Simulation summary

Q: What does LDA give for La5ZnPb3 [P63/mcm]?
A: The density of states within about 0.4 eV of the Fermi energy is 1.073 states/eV per atom.

Task: estimate the HSE06 result for Li4SrAs2 [R-3m].
Answer: calculated band-gap energy 1.49 eV

Task: estimate the rev-vdW-DF2 result for SnMoS<sub>4</sub> [#51].
Answer: unit cell dimension a 10.74 Å, b-axis length 3.400 Å, c 6.567 Å, ρ<sub>calc</sub> 4.747 g/cm^3, average distance from each atom to its closest neighbor 2.444 Å and shortest bond length from S to its first coordination sphere 2.362 Å

Task: estimate the SevenNet-0+D3(BJ) (machine-learned potential) result for CdSbO<sub>2</sub>F [#11].
Answer: cell volume per atom 15.7 Å³/atom

Q: What does r2SCAN give for tantalum pentoxide [#12] (ε_[100] = +1.2%, uniaxial)?
A: The unit cell dimension a is 8.532 Å, the b-axis length is 6.758 Å, the c is 5.659 Å, the ρ<sub>calc</sub> is 5.922 g/cm^3, the average distance from each atom to its closest neighbor is 1.875 Å and the shortest bond length from Ta to its first coordination sphere is 1.852 Å.
Experimentally, unstrained Ta2O5 (β, orthorhombic) has a density of 8.18 g/cm³.

Q: What does AM05 give for Zn<sub>4</sub>Sb<sub>2</sub>S [#139]?
A: The density of states within about 0.2 eV of the Fermi energy is 0.388 states/eV per atom.

Task: estimate the HSE06 result for SC16 gallium arsenide.
Answer: calculated band-gap energy 0.00 eV
As measured, GaAs (zincblende, F-43m) has a band gap of 1.42 eV (298 K).

Q: What does PET-OMat-S (machine-learned potential) give for Lu<sub>2</sub>SnSe [#166] (remark: without LO-TO splitting)?
A: The highest-frequency Γ mode without LO–TO splitting is 164 cm-1.

Task: estimate the OFR2 result for GeSbF<sub>5</sub> [#1].
Answer: calculated lowest direct bandgap 4.383 eV

Task: estimate the rev-vdW-DF2 result for SnGeSSe [#6] (strained +2.25% in shear between [100] and [001]).
Answer: orientationally averaged effective hole mass (harmonic average) 0.279 m0, E(ε) − E(0) 0.693 meV per atom and τ<sub>shear</sub> 0.410 GPa

Q: What does LDA give for SrCuSn [P63/mmc]?
A: The density of states within about 0.2 eV of the Fermi energy is 0.862 states/eV per atom.

Task: estimate the GW (G0W0 from HSE06) result for C<sub>6</sub>H<sub>4</sub>F<sub>8</sub>N<sub>2</sub>O<sub>6</sub> [#2] (-0.8% equibiaxial strain in (100)).
Answer: calculated lowest direct bandgap 9.658 eV

Task: estimate the TASK result for Zr<sub>4</sub>TiIn<sub>5</sub> [#123].
Answer: density of states within about 0.2 eV of the Fermi energy 0.581 states/eV per atom

Q: What does RPA@r²SCAN give for Ag2AuAl [P4/mmm] (remark: doubtful: it includes the strain energy of another functional's geometry)?
A: The formation energy per atom is -0.05 eV atom⁻¹.

Q: What does r2SCAN give for Sr<sub>2</sub>Cu<sub>2</sub>CdGe<sub>3</sub> [#38]?
A: The formation energy per atom is -0.36 eV atom⁻¹.

Task: estimate the LDA result for Ni<sub>5</sub>GaSe<sub>2</sub> [#139] (-3% equibiaxial strain in (001)).
Answer: density of states within about 0.2 eV of the Fermi energy 0.485 states/eV per atom

Q: What does MACE-MPA-0 (machine-learned potential) give for Ba<sub>2</sub>Zr<sub>2</sub>N<sub>5</sub> [#123]?
A: The cell volume per atom is 18.1 Å³/atom.

Task: estimate the OFR2 result for HfFeNi<sub>6</sub> [#123] (ε_[001] = -1%, uniaxial).
Answer: magnetization M 0.60 μB/atom

Task: estimate the PBEsol result for Pt<sub>4</sub>AuNi<sub>5</sub> [#123] (spin-restricted).
Answer: density of states within about 0.4 eV of the Fermi energy 1.726 states/eV per atom and energy with respect to the ferromagnetically initialized state 22.76 meV per Ni atom

Task: estimate the HSE06 result for scrutinyite (lead dioxide) (under 2 GPa pressure).
Answer: calculated band-gap energy 0.27 eV
Experimentally, PbO2 (β, P42/mnm) at ambient pressure has an optical gap of 1.7 eV.

Q: What does rVV10 give for C6Cl6 [P21/c]?
A: The calculated band-gap energy is 3.06 eV.

Task: estimate the HSE06 result for Ag2HgSiS3Se [Cm].
Answer: calculated lowest direct bandgap 1.521 eV and orientationally averaged effective hole mass (harmonic average) 0.923 m0

Task: estimate the r²SCAN+D3(BJ) result for VS<sub>2</sub>H [#160] (in the NbS<sub>2</sub>H lattice).
Answer: bulk modulus K 27 GPa

Task: estimate the sX-LDA result for cesium hexafluorosilicate [#225] ((111) plane strained biaxially by +2%, remaining dimensions unchanged).
Answer: calculated band-gap energy 9.10 eV

Q: What does BEEF-vdW give for MgHgO<sub>2</sub> [#59] (in the MgCdO<sub>2</sub> lattice)?
A: The density of states within about 0.2 eV of the Fermi energy is 0.080 states/eV per atom.

Task: estimate the PBEsol result for CoRu<sub>2</sub>Pd [#123].
Answer: stiffness matrix element C12 157.1 GPa, stiffness matrix element C13 220.3 GPa, stiffness matrix element C33 392.4 GPa, stiffness matrix element C44 187.9 GPa, largest local magnetic moment (spin contribution) 0.896 μ_B and MAE per atom (> 0 for easy axis) -0.018 meV per atom

Q: What does vdW-DF-cx give for Sr2CdPd4Sb3 [P-4m2] (remark: doubtful)?
A: The density of states within about 0.2 eV of the Fermi energy is 0.430 states/eV per atom.

Q: What does HSE06 give for Hf<sub>5</sub>NbC<sub>3</sub> [#157]?
A: The formation energy per atom is -0.70 eV atom⁻¹.

Task: estimate the r2SCAN result for Ca<sub>2</sub>RuPtO<sub>6</sub> [#12].
Answer: average nearest-neighbor distance at the 6-coordinate Pt site 2.039 Å

Q: What does r2SCAN give for ScNb<sub>3</sub>C<sub>2</sub>P<sub>2</sub> [#156]?
A: The unit cell dimension a is 3.304 Å, the c is 11.83 Å, the ρ<sub>calc</sub> is 6.082 g/cm^3, the average distance from each atom to its closest neighbor is 2.326 Å, the shortest bond length from Nb to its first coordination sphere is 2.231 Å and the maximum first-shell bond length around niobium is 2.254 Å.

Task: estimate the PBEsol result for Sr3Fe3Si2SbO14 [P321] (spins up-up-down).
Answer: calculated band-gap energy 0.98 eV

Q: What does PBEsol give for Ti<sub>4</sub>Ir<sub>2</sub>Si<sub>3</sub>Ge [#8]?
A: The density of states within about 0.4 eV of the Fermi energy is 0.562 states/eV per atom and the energy difference ΔE with respect to the Amm2 ordered configuration is -0.432 meV per atom.